At the ωB97X-D3(BJ) level, the gas-phase reaction Al(CH3CH(CH3)O)(CH3)2 + Si(OH)(OSiH3)3 → Al(OSi(OSiH3)3)(CH3)2 + CH3CH(CH3)OH (second reactant: a molecular model of a lone silanol; surface modeled: silica) (remark: the pair has a much lower bound form, so the molecule may stay on the site instead; the new group bends back onto the metal, which a surface may not allow) shows a reaction entropy ΔS_r (298 K, 1 bar) of -47.4 J/(mol K) and a change in zero-point energy on reaction of 5.8 kJ mol⁻¹.

According to ωB97X-D3(BJ), the gas-phase reaction SiCl3(CH2CH2CH3) + Si(OCH3)(OSiH3)3 → Si(OSiH3)3(OSiCl2(CH2CH2CH3)) + CH3Cl (second reactant: a molecular model of a methoxy group; surface modeled: silica) has a reaction entropy ΔS_r (298 K, 1 bar) of -54.4 J/(mol K) and a change in zero-point energy on reaction of -0.7 kJ mol⁻¹.

At the ωB97X-D3(BJ) level, the gas-phase reaction Al(CH3CH(CH3)O)(CH3)2 + Si(OH)(NH2)3 → Al(OSi(NH2)3)(CH3)2 + CH3CH(CH3)OH (second reactant: a molecular model of a silanol on nitride; surface modeled: silicon nitride) (remark: the new group bends back onto the metal, which a surface may not allow) shows a reaction entropy ΔS_r (298 K, 1 bar) of -30.1 J/(mol K) and a change in zero-point energy on reaction of 4.9 kJ mol⁻¹.

According to ωB97X-D3(BJ), the gas-phase oxidative addition Ru(C2H5)Cp(CO) + CH3OH → RuH(C2H5)(CH3O)Cp(CO) (remark: a species has a lower, rearranged form) has a reaction entropy ΔS_r (298 K, 1 bar) of -174.1 J/(mol K) and a change in zero-point energy on reaction of 3.1 kJ mol⁻¹.

At the ωB97X-D3(BJ) level, the gas-phase reaction HfCpCl3 + Si(OH)3(Si(OH)3) → Hf(Si(OH)3)CpCl2 + SiCl(OH)3 (second reactant: a molecular model of an oxygen vacancy, which is an Si-Si bond; surface modeled: silica) shows a reaction entropy ΔS_r (298 K, 1 bar) of 1.7 J/(mol K) and a change in zero-point energy on reaction of -2.1 kJ mol⁻¹.

According to ωB97X-D3(BJ), gas-phase ligand exchange between TiBr₄ and SiCl₄ to form TiBr₃Cl and SiBrCl₃ has a reaction entropy ΔS_r (298 K, 1 bar) of 26.3 J/(mol K) and a change in zero-point energy on reaction of -0.3 kJ mol⁻¹.

According to ωB97X-D3(BJ), the protonolysis reaction Rh(CH₂CHCH₂)₃ + CH₃CH(CH₃)OH → Rh(CH₃CH(CH₃)O)(CH₂CHCH₂)₂ + CH₃CHCH₂ in the gas phase has a reaction entropy ΔS_r (298 K, 1 bar) of 9.1 J/(mol K) and a change in zero-point energy on reaction of -5.4 kJ mol⁻¹.

According to ωB97X-D3(BJ), the gas-phase protolysis MoO2Cl2 + N2H4 → MoO2(NH2NH)Cl + HCl has a reaction entropy ΔS_r (298 K, 1 bar) of -15.8 J/(mol K) and a change in zero-point energy on reaction of -11.7 kJ mol⁻¹.

According to ωB97X-D3(BJ), the gas-phase protolysis NbCl5 + CH3OH → Nb(CH3O)Cl4 + HCl has a reaction entropy ΔS_r (298 K, 1 bar) of -5.0 J/(mol K) and a change in zero-point energy on reaction of -9.2 kJ mol⁻¹.

At the ωB97X-D3(BJ) level, the gas-phase ligand exchange SiBr4 + AlCl3 → SiBr3Cl + AlBrCl2 shows a reaction entropy ΔS_r (298 K, 1 bar) of 21.8 J/(mol K) and a change in zero-point energy on reaction of 0.3 kJ mol⁻¹.

At the ωB97X-D3(BJ) level, the gas-phase reaction CoCp(CO) + Si(NH2)4 → CoH(NHSi(NH2)3)Cp(CO) (second reactant: a molecular model of an amino group; surface modeled: silicon nitride) shows a reaction entropy ΔS_r (298 K, 1 bar) of -186.3 J/(mol K) and a change in zero-point energy on reaction of 0.5 kJ mol⁻¹.

At the ωB97X-D3(BJ) level, the gas-phase protolysis Rh(C2H4)2Cp + HI → Rh(C2H4)2I + CpH shows a reaction entropy ΔS_r (298 K, 1 bar) of 33.0 J/(mol K) and a change in zero-point energy on reaction of 8.5 kJ mol⁻¹.

At the ωB97X-D3(BJ) level, gas-phase silyl group transfer between TiCl₄ and Si₂H₆ producing Ti(SiH₃)Cl₃ and SiH₃Cl shows a reaction entropy ΔS_r (298 K, 1 bar) of 18.5 J/(mol K) and a change in zero-point energy on reaction of 0.8 kJ mol⁻¹.

According to ωB97X-D3(BJ), the gas-phase reaction HF + Si(NH2)(OSiH3)3 → NH3 + SiF(OSiH3)3 (second reactant: a molecular model of an amino group on oxide; surface modeled: silicon oxynitride) has a reaction entropy ΔS_r (298 K, 1 bar) of -6.2 J/(mol K) and a change in zero-point energy on reaction of 5.2 kJ mol⁻¹.

According to ωB97X-D3(BJ), the gas-phase silylation Ru(C2H5)Cp(CO)2 + Si2H6 → Ru(SiH3)Cp(CO)2 + SiH3CH2CH3 has a reaction entropy ΔS_r (298 K, 1 bar) of 9.1 J/(mol K) and a change in zero-point energy on reaction of 3.0 kJ mol⁻¹.

At the ωB97X-D3(BJ) level, the vapor-phase conversion of MoOCl₄ and SiH₃ into MoOCl₃ and SiH₃Cl by an abstraction mechanism shows a reaction entropy ΔS_r (298 K, 1 bar) of 29.7 J/(mol K) and a change in zero-point energy on reaction of 8.0 kJ mol⁻¹.

According to ωB97X-D3(BJ), Zn(C₂H₅)₂ + HCl → Zn(C₂H₅)Cl + C₂H₆ (gas-phase protonolysis) has a reaction entropy ΔS_r (298 K, 1 bar) of -3.1 J/(mol K) and a change in zero-point energy on reaction of 13.5 kJ mol⁻¹.

According to ωB97X-D3(BJ), the gas-phase oxidative addition of HCl to RhCl(CO) to form RhHCl₂(CO) has a reaction entropy ΔS_r (298 K, 1 bar) of -135.7 J/(mol K) and a change in zero-point energy on reaction of 8.9 kJ mol⁻¹.

According to ωB97X-D3(BJ), the gas-phase reaction HN(CH3)2 + Si(NH2)(OSiH3)3 → NH3 + Si(OSiH3)3(N(CH3)2) (second reactant: a molecular model of an amino group on oxide; surface modeled: silicon oxynitride) has a reaction entropy ΔS_r (298 K, 1 bar) of -25.3 J/(mol K) and a change in zero-point energy on reaction of -3.5 kJ mol⁻¹.

At the ωB97X-D3(BJ) level, the gas-phase reaction between MoOF₄ and SiH₂Cl₂ yielding the addition product Mo(SiH₂ClO)ClF₄ shows a reaction entropy ΔS_r (298 K, 1 bar) of -153.9 J/(mol K) and a change in zero-point energy on reaction of 3.9 kJ mol⁻¹.

At the ωB97X-D3(BJ) level, gas-phase ligand exchange between GaF₃ and BH₃ to form GaHF₂ and BH₂F shows a reaction entropy ΔS_r (298 K, 1 bar) of 19.5 J/(mol K) and a change in zero-point energy on reaction of 2.5 kJ mol⁻¹.

According to ωB97X-D3(BJ) (ωB97X-V for some structures), the gas-phase reaction Ru(C6H6) + C6H5OH → RuH(OC6H5)(C6H6) (second reactant: a molecular model of a phenolic hydroxyl; surface modeled: an oxidised carbon mask, or a resist) has a reaction entropy ΔS_r (298 K, 1 bar) of -179.1 J/(mol K) and a change in zero-point energy on reaction of -0.3 kJ mol⁻¹.

According to ωB97X-D3(BJ), the gas-phase reaction HN(CH3)2 + cyclo[OSiH2OSiH2] → CH3N(CH3)SiH2OSiH2OH (second reactant: a molecular model of a siloxane ring of two Si; surface modeled: silica) has a reaction entropy ΔS_r (298 K, 1 bar) of -125.6 J/(mol K) and a change in zero-point energy on reaction of 1.0 kJ mol⁻¹.

According to ωB97X-D3(BJ), the gas-phase reaction MoO2Br2 + Si(OCH3)(OSiH3)3 → MoO(OSi(OSiH3)3)(CH3O)Br2 (second reactant: a molecular model of a methoxy group; surface modeled: silica) has a reaction entropy ΔS_r (298 K, 1 bar) of -223.5 J/(mol K) and a change in zero-point energy on reaction of 6.8 kJ mol⁻¹.

At the ωB97X-D3(BJ) level, the gas-phase protolysis SiBr4 + CH3OH → SiBr3OCH3 + HBr shows a reaction entropy ΔS_r (298 K, 1 bar) of 1.2 J/(mol K) and a change in zero-point energy on reaction of -8.9 kJ mol⁻¹.

At the ωB97X-D3(BJ) level, the gas-phase protolysis Nb((CH3)3CN)(N(CH3)2)3 + HCl → Nb((CH3)3CN)(N(CH3)2)2Cl + HN(CH3)2 shows a reaction entropy ΔS_r (298 K, 1 bar) of 33.6 J/(mol K) and a change in zero-point energy on reaction of 15.3 kJ mol⁻¹.

At the ωB97X-D3(BJ) level, the gas-phase reaction RuO4 + B(OH)(OSiH3)2 → RuO3(OB(OSiH3)2)(OH) (second reactant: a molecular model of boron's hydroxyl; surface modeled: silica) (remark: a species has a lower, rearranged form) shows a reaction entropy ΔS_r (298 K, 1 bar) of -156.9 J/(mol K) and a change in zero-point energy on reaction of 3.9 kJ mol⁻¹.

At the ωB97X-D3(BJ) level, the gas-phase reaction HN(CH3)2 + SiH(OSiH3)3 → H2 + Si(OSiH3)3(N(CH3)2) (second reactant: a molecular model of a hydride; surface modeled: silica) shows a reaction entropy ΔS_r (298 K, 1 bar) of -40.5 J/(mol K) and a change in zero-point energy on reaction of -21.9 kJ mol⁻¹.

According to ωB97X-D3(BJ), the vapor-phase conversion of NbF₅ and SiCl₃ into NbF₄ and SiCl₃F by an abstraction mechanism has a reaction entropy ΔS_r (298 K, 1 bar) of 4.8 J/(mol K) and a change in zero-point energy on reaction of 0.9 kJ mol⁻¹.

At the ωB97X-D3(BJ) level, the gas-phase reaction Hf(CH3O)(MeCp)2(CH3) + SiH3NHSiH3 → Hf(N(SiH3)2)(CH3O)(MeCp)(CH3) + MeCpH (second reactant: a molecular model of an imide bridge; surface modeled: silicon nitride; MeCpH: 1-methylcyclopentadiene) shows a reaction entropy ΔS_r (298 K, 1 bar) of 27.3 J/(mol K) and a change in zero-point energy on reaction of -5.8 kJ mol⁻¹.

At the ωB97X-D3(BJ) level, the gas-phase abstraction Ti(N(CH3)2)4 + H → Ti(CH3NCH2)(N(CH3)2)3 + H2 shows a reaction entropy ΔS_r (298 K, 1 bar) of 32.9 J/(mol K) and a change in zero-point energy on reaction of -8.0 kJ mol⁻¹.

At the ωB97X-D3(BJ) level, the gas-phase insertion reaction of SiH₂ with Ti(CH₃)Cl₃ giving Ti(SiH₂Cl)(CH₃)Cl₂ shows a reaction entropy ΔS_r (298 K, 1 bar) of -140.5 J/(mol K) and a change in zero-point energy on reaction of 13.2 kJ mol⁻¹.